the reaction ZrCp2* + H* → Zr(Cp)* + CpH* on Si-terminated ZrSi2(021) (axes c < a < b) / RPBE//rev-vdW-DF2 (remark: this method puts whole depositions too far uphill) / reaction energy (each species adsorbed separately) -0.06 eV
bare Ru(0001), reaction RuO4 → RuO3* + O* at a full inhibitor layer of trimethoxy(propyl)silane (bound by Si(nPr)(OMe)3 → SiC6H15O3* + ½ H2; 1.9 per nm²), 1.57 nm² cell / optB88-vdW//r2SCAN+rVV10 (remark: not checked against measurements; its electronic state is in doubt) / reaction energy (from the separated reactants to the adsorbed products) -4.29 eV
the reaction IrH(PF3)4* → IrH(PF3)3* + PF3* on Al/Ir-terminated IrAl(110) / r2SCAN+rVV10//rev-vdW-DF2 (remark: this method puts whole depositions too far uphill) / reaction energy (each species adsorbed separately) -3.79 eV
surface reaction Al(CH3CH(CH2)CH3)I2(ads) → AlI2(ads) + CH3CH(CH2)CH3(ads) on the Al termination of Al3Ta(110) / r2SCAN+rVV10//rev-vdW-DF2 (remark: this method puts whole depositions too far uphill) / reaction energy (each species adsorbed separately) 0.52 eV
elementary step C2H5* + O* → CH3CH* + OH* on Mo(111) / r2SCAN+rVV10//rev-vdW-DF2 (remark: not checked against measurements) / reaction energy (each species adsorbed separately) 0.66 eV
elementary step SiH3SiH2SiH2* → SiH2SiH2* + SiH3* on NiSi(111) with mixed Ni/Si termination / rev-vdW-DF2 (remark: not checked against measurements) / reaction energy (each species adsorbed separately) -1.15 eV
a-Si3N4 with 4.3 NH2/nm² and 4.3 NH/nm², reaction N-H* + SiMe3Cl → N-SiMe3* + HCl (SiMe3Cl = chlorotrimethylsilane), cell footprint 1.16 nm² / r2SCAN+rVV10 (remark: not checked against measurements; its edge-sharing tetrahedra may be unusually reactive; one patch of a glass that a learned potential made; the slab has a lower form) / reaction energy (from the separated reactants to the separated products) 0.16 eV
bond-breaking step CH3CH2OH* → CH3CH2O* + H* on chlorine-precovered rhodium (111), 6.0 Cl nm⁻², 1.01 nm² of surface per periodic cell / optB88-vdW//rev-vdW-DF2 (remark: not checked against measurements) / reaction energy (each species adsorbed separately) 0.44 eV
surface reaction TiCl(ads) → Ti(ads) + Cl(ads) on Si-terminated C49-phase TiSi2(021) (a < c < b setting) / rev-vdW-DF2 (remark: this method puts whole depositions too far uphill) / reaction energy (each species adsorbed separately) 0.67 eV
the reaction SiH3SiH2SiH2* → SiH2SiH2* + SiH3* on Si-terminated Mo3Si(110) / r2SCAN+rVV10//rev-vdW-DF2 (remark: not checked against measurements; an adsorbate has partly split) / reaction energy (each species adsorbed separately) -1.26 eV
the reaction (EtCp)* → cyclo[C(CHCH3)CHCHCHCH]* + H* on Ru/Si-terminated CsCl-type RuSi(110) / rev-vdW-DF2 (remark: not checked against measurements) / reaction energy (each species adsorbed separately) 0.29 eV
bare W(110), reaction HfCp2Me2 → Hf(C5H5)2Me* + Me* (HfCp2Me2 = bis(cyclopentadienyl)dimethylhafnium) at a full inhibitor layer of trimethoxy(propyl)silane (bound by Si(nPr)(OMe)3 → SiC5H13O2* + CH2O* + ½ H2; 2.0 per nm²), less one molecule per cell,, 1.48 nm² cell / r2SCAN+rVV10 (remark: not checked against measurements; the reference layer relaxed to a lower form) / reaction energy (from the separated reactants to the adsorbed products) -1.17 eV
reaction Ti(N(CH3)2)3* → Ti(N(CH3)2)2* + N(CH3)2* on N/Ti-terminated TiN(100) / rev-vdW-DF2 (remark: this method puts whole depositions too far uphill) / reaction energy (each species adsorbed separately) 0.78 eV
the reaction SiCl3CH2CHCH2* → CH2CHCH2* + SiCl3* on Si-terminated IrSi(011) (axes b < a < c) / r2SCAN+rVV10//rev-vdW-DF2 (remark: not checked against measurements) / reaction energy (each species adsorbed separately) -1.38 eV
reaction Ir(EtCp)(cod)* + H* → Ir(cod)* + EtCpH* on Ir(111), EtCpH: 1-ethylcyclopentadiene, cod: 1,5-cyclooctadiene / r2SCAN+rVV10//rev-vdW-DF2 (remark: this method puts whole depositions too far uphill) / reaction energy (each species adsorbed separately) -2.71 eV
formation of Al(N(CH3)2)* and C2H5* from Al(N(CH3)2)(C2H5)* on the Al3Ti(110) surface terminated by aluminum / rev-vdW-DF2 (remark: this method puts whole depositions too far uphill) / reaction energy (each species adsorbed separately) 0.90 eV
dehydrated a-SiO2 (1.4 free OH nm⁻², strained and exposed Si), reaction Ru(tmm)(CO)3 → Ru(tmm)(CO)2* + CO (Ru(tmm)(CO)3 = tricarbonyl(trimethylenemethane)ruthenium) at a full inhibitor layer of aniline (bound by aniline → C6H6N* + H*; 1.4 per nm²), cell footprint 1.45 nm² / optB88-vdW//r2SCAN+rVV10 (remark: not checked against measurements; one patch of a glass that a learned potential made; the slab has a lower form) / reaction energy (from the separated reactants to the adsorbed products) 0.40 eV / reaction energy (from the separated reactants to the separated products) 0.58 eV
amorphous WO3 with 4.1 OH per nm² (a model of tungsten's native oxide), reaction O-H* + Ru(cymene)(chd) → O-Ru(chd)(cymene·H)* (Ru(cymene)(chd) = (1,3-cyclohexadiene)(p-cymene)ruthenium), 1.46 nm² cell / optB88-vdW//r2SCAN+rVV10 (remark: not checked against measurements; one patch of a glass that a learned potential made) / reaction energy (from the separated reactants to the adsorbed products) -1.53 eV
SiIOCH3* → CH3O* + SiI* on Si-terminated TaSi2(10-12) / rev-vdW-DF2 (remark: not checked against measurements; a pose with a barely broken bond is lower) / reaction energy (each species adsorbed separately) -0.53 eV